PBEsol predicts that zinc oxide (at 2.5 GPa) has a ΔV/V of -1.616 %.

PBEsol gives wurtzite InN (P63mc) (at 5 GPa) a ΔV/V of -3.334 %.

PBEsol gives NaYS2 (R-3m) (at 0.5 GPa) a ΔV/V of -1.015 %.

PBEsol gives anatase TiO2 (I41/amd) (at 4.5 GPa) a ΔV/V of -2.417 %.

PBEsol gives w-BN (P63mc) (at 5 GPa) a ΔV/V of -1.260 %.

PBEsol predicts that hcp Sc (P63/mmc) (at 6 GPa) has a ΔV/V of -8.635 %.

PBE+D3(BJ) predicts that CdCl2-type cadmium bromide (at 4 GPa) has a ΔV/V of -12.04 %.

PBEsol predicts that epsilon-zirconium dihydride (I4/mmm, #139) (at 15 GPa) has a ΔV/V of -8.755 %.

PBEsol predicts that AlB2-type niobium diboride (P6/mmm, #191) (at 4 GPa) has a ΔV/V of -1.283 %.

PBEsol gives rutile-type iridium oxide (at 6 GPa) a ΔV/V of -1.946 %.

PBEsol predicts that alpha-lithium aluminate (at 3 GPa) has a ΔV/V of -2.003 %.

PBEsol gives alpha-cristobalite silica (P4_12_12, #92) (at 6 GPa) a ΔV/V of -22.97 %.